bare amorphous InGaZnO4, surface Zn atom (bonded to 3 O, and to N of the adsorbate; 1.6 Å below the adsorbate-free surface's top heavy atom) beside reacted SiH(NMe2)3 (split into C6H18N3Si (on O and Zn) and H (on Ga)), coverage 0.86 per nm²
functional: PBEsol ΔSCF on r²SCAN+rVV10 geometries
remark: its lab check passed, but had no case like this; one small patch, and a learned potential made the glass; other products may be lower
core-level Zn 2p3/2 binding-energy shift (relative to the substrate's own line): 0.09 eV

hydroxylated wurtzite ZnO(0001), with 5.6 bridging OH per nm², surface Zn atom (bonded to 4 O; 1.3 Å below the adsorbate-free surface's top heavy atom; one of 3 alike) beside reacted GaMe3 (split into C2H6Ga (on O) and CH3 (on Zn)), coverage 0.92 per nm²
functional: HSE06 ΔSCF on r²SCAN+rVV10 geometries
remark: its lab check passed, but had no case like this; the slab has an unscreened polarization field; the slab's own field lowers the top's lines by roughly 0.2 eV against the substrate's; other products may be lower
core-level Zn 2p3/2 binding-energy shift (relative to the substrate's own line): 0.70 eV